First-principles data

At the r²SCAN+rVV10 level, BaZnCl4 (#60) shows a mean Bader basin volume (Ba) of 26.5 Å³, a mean Bader basin volume (Zn) of 11.8 Å³ and a mean Bader basin volume (Cl) of 31.8 Å³.

According to DFT-r2SCAN, Rh6IrPt (#123) has a mean Bader basin volume (Rh) of 13.4 Å³, a mean Bader basin volume (Ir) of 15.2 Å³ and a mean Bader basin volume (Pt) of 15.9 Å³.

At the DFT-r2SCAN level, Fe5Pt6Al (#65) shows a mean Bader basin volume (Fe) of 10.1 Å³, a mean Bader basin volume (Pt) of 18.7 Å³ and a mean Bader basin volume (Al) of 5.1 Å³.

According to r²SCAN+rVV10, K4La3PuTe8 (R-3m) has a mean Bader basin volume (K) of 22.6 Å³, a mean Bader basin volume (La) of 23.8 Å³, a mean Bader basin volume (Pu) of 23.9 Å³ and a mean Bader basin volume (Te) of 52.7 Å³.

According to r²SCAN+U, U5O12Cl (#51) has a mean Bader basin volume (U) of 15.4 Å³, a mean Bader basin volume (O) of 15.5 Å³ and a mean Bader basin volume (Cl) of 28.0 Å³.

At the DFT-r2SCAN level, zinc selenate (ZnSeO4) (#82) shows a mean Bader basin volume (Zn) of 11.3 Å³, a mean Bader basin volume (Se) of 8.4 Å³ and a mean Bader basin volume (O) of 18.4 Å³.

At the DFT-r2SCAN level, LaRh3GeB (Cmcm) shows a mean Bader basin volume (La) of 21.2 Å³, a mean Bader basin volume (Rh) of 19.3 Å³, a mean Bader basin volume (Ge) of 16.1 Å³ and a mean Bader basin volume (B) of 7.2 Å³.

At the DFT-r2SCAN level, Rb2HgGeO4 (#82) shows a mean Bader basin volume (Rb) of 24.4 Å³, a mean Bader basin volume (Hg) of 21.9 Å³, a mean Bader basin volume (Ge) of 8.4 Å³ and a mean Bader basin volume (O) of 16.3 Å³.

At the DFT-r2SCAN level, AgInSn (#46) shows a mean Bader basin volume (Ag) of 19.9 Å³, a mean Bader basin volume (In) of 23.1 Å³ and a mean Bader basin volume (Sn) of 25.9 Å³.

At the DFT-r2SCAN level, LaPt2In2 (#11) shows a mean Bader basin volume (La) of 20.9 Å³, a mean Bader basin volume (Pt) of 24.4 Å³ and a mean Bader basin volume (In) of 19.1 Å³.

According to r²SCAN+rVV10, Sr4BiAsO (#107) has a mean Bader basin volume (Sr) of 20.5 Å³, a mean Bader basin volume (Bi) of 59.0 Å³, a mean Bader basin volume (As) of 48.2 Å³ and a mean Bader basin volume (O) of 17.0 Å³.

At the r²SCAN+rVV10 level, Ra2OBrF (#156) shows a mean Bader basin volume (Ra) of 31.2 Å³, a mean Bader basin volume (O) of 21.9 Å³, a mean Bader basin volume (Br) of 41.5 Å³ and a mean Bader basin volume (F) of 16.1 Å³.

According to DFT-r2SCAN, CrNi2Pd6 (#69) has a mean Bader basin volume (Cr) of 9.9 Å³, a mean Bader basin volume (Ni) of 10.9 Å³ and a mean Bader basin volume (Pd) of 15.6 Å³.

According to DFT-r2SCAN, RuZn4 (I4/m) has a mean Bader basin volume (Ru) of 17.8 Å³ and a mean Bader basin volume (Zn) of 12.6 Å³.

According to r²SCAN+rVV10, CaAc2InN (P4/mmm) has a mean Bader basin volume (Ca) of 15.6 Å³, a mean Bader basin volume (Ac) of 29.0 Å³, a mean Bader basin volume (In) of 50.1 Å³ and a mean Bader basin volume (N) of 17.9 Å³.

According to DFT-r2SCAN, Ag2Ga3Al6 (#166) has a mean Bader basin volume (Ag) of 19.8 Å³, a mean Bader basin volume (Ga) of 19.1 Å³ and a mean Bader basin volume (Al) of 14.0 Å³.